When Hf₂CrRh (P4/mmm) is calculated with DFT (PBEsol), the DOS near EF (about ±0.4 eV) is 0.806 states/eV per atom, the spin polarization near the Fermi level is -32.12 % and the largest single-site spin moment (m_max) is 1.041 Bohr magnetons.
We ran MS-B86bl on the (1 0 0) facet of Ti₂Ni₂Al (P4/mbm) (thickness t = 10.1 Å) and found that its vacuum work function is 3.68 eV.
We ran hybrid DFT (HSE06) on V_Sn× (site 2 of 4) in SnGeSe₂ (Cm) (48-atom supercell, elemental reference states) (remark: doubtful: it includes the strain energy of another functional's geometry) and found that its defect formation enthalpy ΔHf is 0.75 eV.
We ran HSE06+D3(BJ) on Te_Se in GaPSe₄ (P4̄2c) (sublattice concentration 1/32) (remark: doubtful: it includes the strain energy of another functional's geometry) and found that its substitution energy E_sub is 0.56 eV.
When Au substituting for Fe in L12 Fe3Pt (Pm-3m) (1 in 24) is calculated with hybrid DFT (HSE06) (remark: doubtful: the cells may differ in a second way, such as a distortion that only some of them made, so their differences needn't come from the stated change), the DOS near EF (about ±0.4 eV) is 0.351 states/eV per atom, the spin polarization near the Fermi level is -48.13 %, the net spin magnetization integrated over the cell is 75.01 Bohr magnetons and the largest single-site spin moment (m_max) is 3.423 Bohr magnetons.
When Pd2Pt (P-1) is calculated with hybrid DFT (HSE06), the calculated energy gap is 0.00 eV.
We ran SOGGA on Ir₃Zn (P6̄m2) and found that its DOS near EF (about ±0.4 eV) is 0.984 states/eV per atom.
When ytterbium rhodium silicide (I4/mmm) is calculated with hybrid DFT (HSE06), the DOS near EF (about ±0.4 eV) is 0.289 states/eV per atom.
We ran DFT (PBEsol) on the (1 0 0) facet of TiPd₇ (I4/mmm) (thickness t = 3.9 Å) and found that its vacuum work function is 5.03 eV.
When V_Si× in YMn₂Si (R3m) (32-atom supercell, elemental reference states) is calculated with DFT (PBEsol), the defect formation enthalpy ΔHf is 3.03 eV.
We ran hybrid DFT (HSE06) on InSbO₃ (R3m) and found that its calculated largest eigenvalue gap in the neighborhood of the Fermi level is 4.095 eV and its calculated energy gap between occupied and unoccupied states is 4.095 eV.
We ran OFR2 on Zr₄SiC₂P (P6̄m2) and found that its DOS near EF (about ±0.2 eV) is 0.333 states/eV per atom.